Ni3Si (Pm-3m), I trapped at a vacancy of Si, I next to 12 Ni by PBEsol on rescaled r2SCAN geometries (remark: not checked against measurements; the lowest interstitial has a host atom off its site, which may take a high barrier to reach; the whole cell distorts with the interstitial, so it may depend much on the cell's size; the small cell strains the interstitial, raising its energy) → vacancy trapping energy of interstitial iodine neglecting zero-point energy (positive when trapping is favorable) 7.25 eV, trapping energy of interstitial iodine at the vacancy (positive if trapping is favourable, including r2SCAN zero-point energy) 7.25 eV